Within ωB97M-V//ωB97X-D3(BJ), gaseous TaBr5 (name: tantalum pentabromide) is found to have a Ta 5d character of the added electron's orbital in the geometry-optimised anion of 68 %, a Br 4p character of the added electron's orbital in the geometry-optimised anion of 26 %, a proportion of the additional electron's orbital in the relaxed negative ion not described by the free atoms' occupied shells of 6 % and a root-mean-square radius of the excess electron's orbital at the optimized anion geometry of 1.8 Å.
Within ωB97M-V//ωB97X-D3(BJ), gaseous TaF4(SMe) (name: tetrafluoro(methanethiolato)tantalum) is found to have a Ta 5d character of the added electron's orbital in the geometry-optimised anion of 70 %, a F 2p character of the added electron's orbital in the geometry-optimised anion of 14 %, a proportion of the additional electron's orbital in the relaxed negative ion not described by the free atoms' occupied shells of 10 % and a root-mean-square radius of the excess electron's orbital at the optimized anion geometry of 1.6 Å.
Within ωB97M-V//ωB97X-D3(BJ), gaseous TaS2 (name: tantalum disulfide) (remark: spin-contaminated) is found to have a Ta 5d character of the added electron's orbital in the geometry-optimised anion of 43 %, a Ta 6s character of the added electron's orbital in the geometry-optimised anion of 43 %, a S 3p character of the added electron's orbital in the geometry-optimised anion of 7 %, a proportion of the additional electron's orbital in the relaxed negative ion not described by the free atoms' occupied shells of 7 % and a root-mean-square radius of the excess electron's orbital at the optimized anion geometry of 1.8 Å.
gaseous Ta(NtBu)H3 (name: (tert-butylimido)trihydridotantalum) was studied in ωB97M-V//ωB97X-D3(BJ), where its Ta 5d character of the added electron's orbital in the geometry-optimised anion equals 85 %, its H 1s character of the added electron's orbital in the geometry-optimised anion equals 6 %, its proportion of the additional electron's orbital in the relaxed negative ion not described by the free atoms' occupied shells equals 4 % and its root-mean-square radius of the excess electron's orbital at the optimized anion geometry equals 1.6 Å.
gaseous TaF2Cl3 (name: trichlorodifluorotantalum) was studied in ωB97M-V//ωB97X-D3(BJ), where its Ta 5d character of the added electron's orbital in the geometry-optimised anion equals 67 %, its Cl 3p character of the added electron's orbital in the geometry-optimised anion equals 24 %, its proportion of the additional electron's orbital in the relaxed negative ion not described by the free atoms' occupied shells equals 8 % and its root-mean-square radius of the excess electron's orbital at the optimized anion geometry equals 1.7 Å.
gaseous TaCl3(OMe) (name: trichloro(methoxo)tantalum) was studied in ωB97M-V//ωB97X-D3(BJ) (remark: spin-contaminated), where its Ta 5d character of the added electron's orbital in the geometry-optimised anion equals 71 %, its Ta 6s character of the added electron's orbital in the geometry-optimised anion equals 26 % and its root-mean-square radius of the excess electron's orbital at the optimized anion geometry equals 1.6 Å.
gaseous TaCl4(SMe) (name: tetrachloro(methanethiolato)tantalum) was studied in ωB97M-V//ωB97X-D3(BJ), where its Ta 5d character of the added electron's orbital in the geometry-optimised anion equals 70 %, its Cl 3p character of the added electron's orbital in the geometry-optimised anion equals 19 %, its proportion of the additional electron's orbital in the relaxed negative ion not described by the free atoms' occupied shells equals 7 % and its root-mean-square radius of the excess electron's orbital at the optimized anion geometry equals 1.8 Å.
Within ωB97M-V//ωB97X-D3(BJ), gaseous Ta(CH2Ph)Cl4 (name: (benzyl)tetrachlorotantalum) is found to have a Ta 5d character of the added electron's orbital in the geometry-optimised anion of 73 %, a Cl 3p character of the added electron's orbital in the geometry-optimised anion of 18 %, a proportion of the additional electron's orbital in the relaxed negative ion not described by the free atoms' occupied shells of 6 % and a root-mean-square radius of the excess electron's orbital at the optimized anion geometry of 1.7 Å.
gaseous TaCl2(NH2) (name: amidodichlorotantalum) was studied in ωB97M-V//ωB97X-D3(BJ) (remark: a ground state's spin is unsure), where its Ta 5d character of the added electron's orbital in the geometry-optimised anion equals 54 %, its Ta 6s character of the added electron's orbital in the geometry-optimised anion equals 39 %, its proportion of the additional electron's orbital in the relaxed negative ion not described by the free atoms' occupied shells equals 5 % and its root-mean-square radius of the excess electron's orbital at the optimized anion geometry equals 2.1 Å.
Within ωB97M-V//ωB97X-D3(BJ), gaseous TaF3Cl (name: chlorotrifluorotantalum) is found to have a Ta 5d character of the added electron's orbital in the geometry-optimised anion of 63 %, a Ta 6s character of the added electron's orbital in the geometry-optimised anion of 35 % and a root-mean-square radius of the excess electron's orbital at the optimized anion geometry of 1.6 Å.
gaseous Ta(O)H(OiPr)2 (name: hydridodiisopropoxooxotantalum) was studied in ωB97M-V//ωB97X-D3(BJ) (remark: the ion is at best metastable), where its Ta 5d character of the added electron's orbital in the geometry-optimised anion equals 71 %, its O 2p character of the added electron's orbital in the geometry-optimised anion equals 12 %, its Ta 6s character of the added electron's orbital in the geometry-optimised anion equals 9 %, its proportion of the additional electron's orbital in the relaxed negative ion not described by the free atoms' occupied shells equals 5 % and its root-mean-square radius of the excess electron's orbital at the optimized anion geometry equals 1.7 Å.
Within ωB97M-V//ωB97X-D3(BJ), gaseous TaCl4(NEt2) (name: tetrachloro(diethylamido)tantalum) is found to have a Ta 5d character of the added electron's orbital in the geometry-optimised anion of 74 %, a Cl 3p character of the added electron's orbital in the geometry-optimised anion of 16 %, a proportion of the additional electron's orbital in the relaxed negative ion not described by the free atoms' occupied shells of 6 % and a root-mean-square radius of the excess electron's orbital at the optimized anion geometry of 1.7 Å.